DFT results

titanium disulfide (space group No. 186), (0001) biaxial strain, ε∥ = +2.4%, ε⊥ = 0 by r2SCAN+D3(BJ) -> mean distance to the nearest neighbour 2.436 Å, shortest distance from S to its first shell of neighbours 2.435 Å, longest distance from S to its first shell of neighbours 2.438 Å
LaBiAl2O6 (space group No. 146), +1% biaxial strain parallel to (0001) by DFT (PBEsol) -> volume 11 Å³ per atom
ordered Cs0.25Li0.75Cl (space group No. 65) by r2SCAN+D3(BJ) -> highest zone-centre vibration of the computed cell 318.5 cm⁻¹
ordered W1.5Mo0.5Co (space group No. 42) by r2SCAN meta-GGA -> density 15.22 g/cm³, mean distance to the nearest neighbour 2.476 Å, lattice constant a 4.746 Å, lattice constant b 8.422 Å, lattice constant c 8.355 Å, mean distance from the W site to its 15 nearest neighbours 2.878 Å
LaIn2BiTe2S2 (space group No. 10) by r2SCAN meta-GGA (remark: doubtful: the cell and its end members may not have kept one structure) -> energy of mixing from LaIn2BiTe4 and LaIn2BiS4 in the P2/m structure 23.88 meV/atom
Rb4RuO4 (space group C2/m) by SCAN+rVV10 -> largest spin moment on one atom 1.333 μB
Ti2Pt3 (space group C2/m) by r2SCAN meta-GGA (remark: without LO-TO splitting) -> highest zone-center phonon 284 cm⁻¹
DyNi2O6 (space group No. 162) by CHGNet 0.3.0 (machine-learned potential) -> elastic constant C44 68.60 GPa, Poisson's ratio (Hill average) 0.337, longitudinal speed of sound in a polycrystal 5.214 km/s, transverse speed of sound in a polycrystal 2.585 km/s, elastic Debye temperature 386.6 K